First-principles data

GGA-PBEsol gives ordered Cd₀.₈Mg₀.₂S₀.₆Te₀.₄ (Cm, monoclinic) a formation energy of -0.6 eV/atom.

PET-OMat-S+D3(BJ) (machine-learned potential) gives MgCu₂TiTe₄ (I4̄2m, tetragonal) a lowest optical phonon at the zone centre (negative if imaginary) of 38.45 cm⁻¹.